## NiCoFe (11-20) surface (P3m1), d_slab = 3.7 Å
EAM (force field) results
E_surf: 2.1 J m⁻²

## FeCo, (110) slab, thickness ≈ 8 Å, Pt substituted for the outermost Fe
DFT (r2SCAN) results
N(E) within ~0.2 eV of EF: 0.703 states/eV per atom
near-EF spin polarization: -64.76 %
maximum spin magnetic moment on a single atom: 3.046 μB

## Mn2SrAs2 (P-3m1), neutral As_{Mn} center, -1.6% biaxial strain in the (0001) plane of the ordered structure, 30-atom supercell, referenced to the pure elements
DFT (PBE) results
defect formation enthalpy ΔHf: 1.3 eV

## B2 AlNi (110) surface, d_slab = 10.1 Å
DFT (PBEsol) results
E_surf: 1.8 J m⁻²

## NaGe3P3 (Pmc21), Li_{Na} center, 1/4 substitution
DFT (LDA) results
lattice parameter a: 3.593 angstrom
cell length b: 8.019 angstrom
unit cell dimension c: 10.12 angstrom
average distance from the impurity site to the 6 nearest atoms: 2.852 angstrom
volume change per atom: -2.603 %

## fluorite CdF2 (110) surface (Fm-3m), d_slab = 9.5 Å
DFT (PBEsol) results
E_surf: 0.6 J m⁻²

## W2GeSi3 (Amm2), (010) surface, 4.6 Å film
DFT (PBEsol) results
E_surf: 2.3 J m⁻²

## AlSc2N3 (Immm), Si_{N} center (site 2 of 2), biaxially strained by -1.5% in the (001) plane ({110} in cubic notation), 16.7% replaced by silicon
DFT (r2SCAN) results
computed largest eigenvalue gap in the neighborhood of the Fermi level: 0.542 eV
computed energy of the lowest unoccupied state relative to the highest occupied state: 0.000 eV

## TiGeSi (110) surface (F222), d_slab = 6.4 Å
DFT (PBE) results
WF: 4.6 eV

## NiPdSi2 (P4mm)
DFT (PBEsol) results
remark: without LO-TO splitting
highest optical phonon frequency at Γ: 391 cm^-1

## 2H-GaCuO2 (P63/mmc), N_{O} center, 1/16 substitution
DFT (PBEsol) results
lattice parameter a: 2.979 angstrom
unit cell dimension c: 11.39 angstrom
average distance from the impurity site to the 4 nearest atoms: 1.910 angstrom
volume change per atom: 0.401 %

## SnFe3 (0001) surface (P63/mmc), d_slab = 8.5 Å
DFT (PBEsol) results
WF: 4.6 eV